Computed values

[PBEsol on HSE06 geometries] all-amorphous Al2O3-on-SiO2 stack, O vacancy (charge +2; 3.1 Å into the amorphous SiO2 from the interface; nearest its centre are Si at 2.3 Å, O at 2.5 Å and O at 2.6 Å) in a stack (remark: atoms' shifts narrowly missed their lab check; one small model of the interface; atoms move off their sites): initial-state contribution to the defect-induced Si 2p binding-energy shift of an atom 2.3 Å from the defect's center = 1.75 eV, initial-state contribution to the defect-induced O 1s binding-energy shift of an atom 2.5 Å from the defect's center = 1.65 eV, initial-state contribution to the defect-induced O 1s binding-energy shift of an atom 2.6 Å from the defect's center = 0.86 eV, defect-induced O 1s core-level binding energy shift (initial-state approximation, single atom at 2.7 Å from the defect centre, 3rd highest in value of 3 groups there) = 0.75 eV, defect-induced initial-state O 1s binding-energy shift for one atom 2.7 Å from the defect center (2nd highest value among 3 site types at that distance) = 0.92 eV, initial-state O 1s BE shift due to the defect for the atom with the highest of 3 distinct values 2.7 Å from its center = 1.41 eV
[PBEsol on HSE06 geometries] Si(001) with an overlayer of Si2N2O, O vacancy (charge 0; 0.1 Å into the Si from the interface; nearest its centre are Si at 1.4 Å, Si at 1.4 Å and O at 2.6 Å) in a stack (remark: atoms' shifts narrowly missed their lab check; one small model of the interface): defect-induced Si 2p BE shift without final-state effects (one atom 1.4 Å from the defect center, lower signed value of the 2 site types there) = -0.16 eV, defect-induced initial-state Si 2p binding-energy shift for one atom 1.4 Å from the defect center (higher-valued of 2 site types at that distance) = -0.01 eV, average initial-state O 1s BE shift due to the defect for the 3 atoms in the lower-valued of 2 groups 2.6 Å from its center = -0.06 eV, defect-induced initial-state O 1s binding-energy shift for one atom 2.6 Å from the defect center (higher-valued of 2 site types at that distance) = 0.02 eV, average initial-state Si 2p BE shift due to the defect for 2 atoms 3.1 Å from its center = 0.16 eV, initial-state contribution to the defect-induced Si 2p binding-energy shift of an atom 3.3 Å from the defect's center = 0.02 eV